DFT results

PET-OMAD-S (machine-learned potential) predicts that a neutral W vacancy defect (VW) (site 1 of 3) in ordered Ta0.5Nb0.5W2Mo [P-4m2, #115] (32-atom cell, chemical potentials of the pure elements) has a formation enthalpy of 4.70 eV.
HSE06+D3(BJ) gives a neutral S vacancy defect (VS) (next to 1 Nb and 2 W) in W3NbS6Se2 [Imm2, #44] (24-atom cell, chemical potentials of the pure elements) (remark: doubtful: it includes the strain energy of another functional's geometry) a formation enthalpy of 4.06 eV.
PBEsol predicts that a neutral O vacancy defect (VO) (site 1 of 6) in HfSc6MgO12 [C2, #5] (40-atom cell, chemical potentials of the pure elements) has a formation enthalpy of 6.46 eV.
SevenNet-l3i5 (machine-learned potential) predicts that a neutral Cu antisite on the Ir site (CuIr) in CuAg3Co3Ir [P-4m2, #115] (32-atom cell, chemical potentials of the pure elements) has a formation enthalpy of -1.07 eV.
r²SCAN+SOC gives a neutral Zn antisite on the Sc site (ZnSc) in ZnRhSc2 [Fm-3m, #225] (32-atom cell, chemical potentials of the pure elements) a formation enthalpy of 1.04 eV.
LDA predicts that a neutral I-on-Cl antisite (1-fold site) in ICl [Cm] (32-atom cell, I-rich) (remark: doubtful: it includes the strain energy of another functional's geometry) has a formation enthalpy of -0.92 eV.
r2SCAN gives a neutral Pb antisite on the Se site (PbSe) (next to 6 Pb) in SnPb4S3Se2 [Imm2, #44] (30-atom cell, chemical potentials of the pure elements) a formation enthalpy of 3.17 eV.
r2SCAN gives a neutral Si-on-Cu antisite (next to 2 Cu and 1 Si) in Ca3Cu4Si2 [C2/m] (27-atom cell, from the pure elements) a formation enthalpy of -0.95 eV.